painite (CaAl9ZrO15(BO3)), T/K = 600; DFT-r2SCAN; frequency below which heat is carried in 100 nm grains (50%): 113 cm-1; frequency below which heat is carried in 100 nm grains (90%): 417 cm-1
Ge3O4 in P42/mbc, at 300 K; DFT-r2SCAN; frequency below which heat is carried in 100 nm grains (50%): 66 cm-1; frequency below which heat is carried in 100 nm grains (90%): 277 cm-1
Gd3MgAlS7 in P63, at 600 K; DFT-r2SCAN; frequency below which heat is carried in 100 nm grains (50%): 40 cm-1; frequency below which heat is carried in 100 nm grains (90%): 174 cm-1
Ba3Sc2TeO9 in P63mc, hexagonal, T/K = 300; DFT-r2SCAN; frequency below which heat is carried in 100 nm grains (50%): 75 cm-1; frequency below which heat is carried in 100 nm grains (90%): 307 cm-1
Ba6Sc2Al4O15 in P2/c, monoclinic, T/K = 300; DFT-r2SCAN; frequency below which heat is carried in 100 nm grains (50%): 53 cm-1; frequency below which heat is carried in 100 nm grains (90%): 357 cm-1
ordered SrSe0.25S0.75 in C2/m, monoclinic, T/K = 300; r2SCAN+rVV10; frequency below which heat is carried in 100 nm grains (50%): 75 cm-1; frequency below which heat is carried in 100 nm grains (90%): 135 cm-1
TiV2O4 in Fd-3m, at 600 K; r2SCAN+U; frequency below which heat is carried in 100 nm grains (50%): 117 cm-1; frequency below which heat is carried in 100 nm grains (90%): 267 cm-1
BiFe2InO6 in R3, rhombohedral, T/K = 600; r2SCAN+U; frequency below which heat is carried in 100 nm grains (50%): 55 cm-1; frequency below which heat is carried in 100 nm grains (90%): 223 cm-1
Ca2P2Se6 in R-3, rhombohedral, T/K = 300; r2SCAN+rVV10; frequency below which heat is carried in 100 nm grains (50%): 45 cm-1; frequency below which heat is carried in 100 nm grains (90%): 111 cm-1
Y2V2O7 in P-1, at 600 K; r2SCAN+U; frequency below which heat is carried in 100 nm grains (50%): 68 cm-1; frequency below which heat is carried in 100 nm grains (90%): 238 cm-1
Gd3WO6(BO3) in P63, at 300 K; DFT-r2SCAN; frequency below which heat is carried in 100 nm grains (50%): 55 cm-1; frequency below which heat is carried in 100 nm grains (90%): 193 cm-1
InGeWO6 in P42nm, tetragonal, T/K = 600; r2SCAN+U; frequency below which heat is carried in 100 nm grains (50%): 94 cm-1; frequency below which heat is carried in 100 nm grains (90%): 239 cm-1
CuGa3As2Te2 in P-4m2, tetragonal, T/K = 300; r2SCAN+rVV10; frequency below which heat is carried in 100 nm grains (50%): 64 cm-1; frequency below which heat is carried in 100 nm grains (90%): 121 cm-1
Sr6YAl(BO3)6 in R-3, rhombohedral, T/K = 300; DFT-r2SCAN; frequency below which heat is carried in 100 nm grains (50%): 59 cm-1; frequency below which heat is carried in 100 nm grains (90%): 164 cm-1
Zn4Be3Si3O12S in P-43n, cubic, T/K = 600; DFT-r2SCAN; frequency below which heat is carried in 100 nm grains (50%): 72 cm-1; frequency below which heat is carried in 100 nm grains (90%): 158 cm-1
MnIn(BO3)2 in P-1, triclinic, T/K = 600; r2SCAN+U; frequency below which heat is carried in 100 nm grains (50%): 104 cm-1; frequency below which heat is carried in 100 nm grains (90%): 298 cm-1